DFT results

YIn$_{2}$ScN$_{4}$ (space group Pm) (keeping the YIn$_{2}$GaN$_{4}$ lattice) was studied in PET-OMAD-S (machine-learned potential), where its lowest optical phonon at the zone centre (negative if imaginary) equals 77.09 cm⁻¹.
HfZrRuZn (space group I4/mmm) was studied in PET-MAD-S 1.6 (machine-learned potential), where its elastic constant C44 equals 47.19 GPa, its Poisson's ratio (Hill average) equals 0.351, its longitudinal speed of sound in a polycrystal equals 4.210 km/s, its transverse speed of sound in a polycrystal equals 2.015 km/s and its elastic Debye temperature equals 259.2 K.
Within PBEsol, In$_{3}$Ga$_{5}$P$_{8}$ (space group P3m1) is found to have a hole mass (harmonic mean over directions) of 0.263 m_e, a shear modulus (Hill average) of 41.68 GPa, a Young's modulus (Hill average) of 105.6 GPa, an elastic constant C11 of 133.8 GPa and an elastic constant C12 of 49.30 GPa.
Within PBEsol, Rb$_{3}$LuBr$_{4}$Cl$_{2}$ (space group P$\bar{1}$) is found to have a mean electron mass of 0.38 m_e.
Al$_{4}$As$_{3}$Sb (space group Pmm2) was studied in PBEsol (remark: without LO-TO splitting), where its top optical phonon equals 370 cm-1.
KF$_{2}$ (space group R$\bar{3}$m) was studied in r²SCAN+D3(BJ)-ATM, where its lowest optical phonon at the zone centre (negative if imaginary) equals 60.92 cm⁻¹, its mean electronic relative permittivity equals 2.492 and its long-wavelength refractive index (mean over directions) equals 1.579.
In$_{3}$PAsSb (space group P3m1) was studied in PET-MAD-S 1.6 (machine-learned potential), where its volume equals 29 Å³/atom.
Within PET-OMAD-S (machine-learned potential), GaAl$_{3}$PSb$_{3}$ (space group Pm) is found to have an energy of formation of -0.2 eV/atom.
Within r²SCAN, TiSi3C4 (space group P-4m2) (remark: without LO-TO splitting) is found to have a top optical phonon of 874 cm-1.
Within PBEsol, V$_{4}$SiGe$_{3}$ (space group R3) is found to have a density of states within about 0.4 eV of the Fermi level of 0.631 states/eV per atom, a shear modulus (Hill average) of 88.28 GPa, a Young's modulus (Hill average) of 226.9 GPa, a highest zone-centre vibration of the computed cell of 433.6 cm⁻¹, an energy of mixing from VGe and VSi in the P213 structure of 7.057 meV/atom and a Poisson's ratio (Hill average) of 0.285.
tetragonal KZn2AlO4 (space group I-42m) was studied in PBEsol, where its static permittivity equals 8.
Within BEEF-vdW, Hf2Mo2C3N (space group Pmmm) is found to have an energy of formation of -0.6 eV/atom.